Calculated properties

formula & functional & remark & result \\
\hline
InAs (110)/SiSe2 (010) interface & r2SCAN+rVV10 with HSE06 band edges & - & valence band discontinuity ΔE_v (positive if higher in InAs) 1.38 eV; conduction band discontinuity ΔE_c (positive if higher in InAs) -0.98 eV \\
InGaZnO4 (11-20)/tetragonal PbTiO3 (100) interface & r2SCAN+rVV10 with HSE06 band edges & - & valence band discontinuity ΔE_v (positive if higher in InGaZnO4) -0.87 eV; conduction band discontinuity ΔE_c (positive if higher in InGaZnO4) -0.74 eV \\
I-42d CuAlTe2(110) on I-42d CdSnAs2(110) & r2SCAN+rVV10 & not checked against measurements & valence band discontinuity ΔE_v (positive if higher in CuAlTe2) 0.20 eV; conduction band discontinuity ΔE_c (positive if higher in CuAlTe2) 1.76 eV \\
hexagonal MoS2 (0001)/Nb2O5 (100) interface & r2SCAN+rVV10 with HSE06 band edges & - & valence band discontinuity ΔE_v (positive if higher in MoS2) 2.72 eV; conduction band discontinuity ΔE_c (positive if higher in MoS2) 0.06 eV \\
K2Se (110)/AlP (110) interface & r2SCAN+rVV10 with HSE06 band edges & - & valence band discontinuity ΔE_v (positive if higher in K2Se) -0.79 eV; conduction band discontinuity ΔE_c (positive if higher in K2Se) -0.10 eV \\
Ga2Te5 (101)/SrTiO3 (110) interface & r2SCAN+rVV10 with HSE06 band edges & - & valence band discontinuity ΔE_v (positive if higher in Ga2Te5) 2.56 eV; conduction band discontinuity ΔE_c (positive if higher in Ga2Te5) 0.72 eV \\
ZnTe (110)/CdSnP2 (101) interface & r2SCAN+rVV10 with HSE06 band edges & - & valence band discontinuity ΔE_v (positive if higher in ZnTe) -0.04 eV; conduction band discontinuity ΔE_c (positive if higher in ZnTe) 0.80 eV \\
MgAl2O4 (110)/InGaAs2 (112) [zincblende (110)] interface & r2SCAN+rVV10 with HSE06 band edges & - & valence band discontinuity ΔE_v (positive if higher in MgAl2O4) -3.87 eV; conduction band discontinuity ΔE_c (positive if higher in MgAl2O4) 2.84 eV \\
cubic CdS (110)/ZrS3 (001) interface & r2SCAN+rVV10 with HSE06 band edges & - & valence band discontinuity ΔE_v (positive if higher in CdS) 0.19 eV; conduction band discontinuity ΔE_c (positive if higher in CdS) 0.34 eV \\
ZnSiAs2 (110)/BaF2 (110) interface & r2SCAN+rVV10 with HSE06 band edges & - & valence band discontinuity ΔE_v (positive if higher in ZnSiAs2) 3.60 eV; conduction band discontinuity ΔE_c (positive if higher in ZnSiAs2) -3.55 eV \\
Cmcm Sr2Ta2O7(010) on I-42d CuInSe2(110) & r2SCAN+rVV10 with HSE06 band edges & - & valence band discontinuity ΔE_v (positive if higher in Sr2Ta2O7) -3.28 eV; conduction band discontinuity ΔE_c (positive if higher in Sr2Ta2O7) 0.33 eV \\
6H SiC (0001)B/hexagonal MoS2 (0001) interface & r2SCAN+rVV10 with HSE06 band edges & - & valence band discontinuity ΔE_v (positive if higher in SiC) -0.16 eV; conduction band discontinuity ΔE_c (positive if higher in SiC) 1.30 eV \\
TlBiS2 (01-12)/ThOSe (001) interface & r2SCAN+rVV10 with HSE06 band edges & - & valence band discontinuity ΔE_v (positive if higher in TlBiS2) 0.71 eV \\
SrF2 (111)/SiO2 (001) (P4_12_12) interface & r2SCAN+rVV10 with HSE06 band edges & - & valence band discontinuity ΔE_v (positive if higher in SrF2) -0.65 eV; conduction band discontinuity ΔE_c (positive if higher in SrF2) 0.87 eV \\
AgAlTe2 (110)/CdSnAs2 (110) interface & HSE & not checked against measurements & valence band discontinuity ΔE_v (positive if higher in AgAlTe2) -0.24 eV; conduction band discontinuity ΔE_c (positive if higher in AgAlTe2) 1.53 eV \\
Fm-3m MgO(100) on I4/mmm BaO2(001) & r2SCAN+rVV10 with HSE06 band edges & - & valence band discontinuity ΔE_v (positive if higher in MgO) -0.60 eV; conduction band discontinuity ΔE_c (positive if higher in MgO) 2.24 eV \\
GeS (100)/Te (10-10) interface & r2SCAN+rVV10 with HSE06 band edges & - & valence band discontinuity ΔE_v (positive if higher in GeS) -0.46 eV; conduction band discontinuity ΔE_c (positive if higher in GeS) 0.81 eV \\
Ba2ZrO4 (001)/Ca4P2O (001) interface & r2SCAN+rVV10 with HSE06 band edges & - & valence band discontinuity ΔE_v (positive if higher in Ba2ZrO4) -2.45 eV; conduction band discontinuity ΔE_c (positive if higher in Ba2ZrO4) 0.13 eV \\
As2Te3 (001)/GdVO4 (100) interface & r2SCAN+rVV10 with HSE06 band edges & 4f levels left out & valence band discontinuity ΔE_v (positive if higher in As2Te3) 3.42 eV; conduction band discontinuity ΔE_c (positive if higher in As2Te3) -0.37 eV \\
cubic ZnS (110)/Lu2Sn2O7 (110) interface & r2SCAN+rVV10 with HSE06 band edges & - & valence band discontinuity ΔE_v (positive if higher in ZnS) 1.57 eV; conduction band discontinuity ΔE_c (positive if higher in ZnS) 0.52 eV \\
F-43m BeTe(110) on I-42d CuAlSe2(110), fit 3 & r2SCAN+rVV10 with dielectric-dependent hybrid r2SCAN band edges & this method missed its lab check & valence band discontinuity ΔE_v (positive if higher in BeTe) 0.53 eV; conduction band discontinuity ΔE_c (positive if higher in BeTe) 0.70 eV \\
Rb2PtS2 (011)/Zn2SnO4 (010) [spinel (110)] interface & r2SCAN+rVV10 with HSE06 band edges & - & valence band discontinuity ΔE_v (positive if higher in Rb2PtS2) 1.34 eV; conduction band discontinuity ΔE_c (positive if higher in Rb2PtS2) 0.93 eV \\
CsS (011)/MgAl2O4 (110) interface & r2SCAN+rVV10 with HSE06 band edges & - & valence band discontinuity ΔE_v (positive if higher in CsS) 3.45 eV; conduction band discontinuity ΔE_c (positive if higher in CsS) -1.12 eV \\
R-3m Ba2NF(10-14) on Fddd Ag2SO4(011) & r2SCAN+rVV10 with HSE06 band edges & - & valence band discontinuity ΔE_v (positive if higher in Ba2NF) 0.97 eV; conduction band discontinuity ΔE_c (positive if higher in Ba2NF) -0.35 eV \\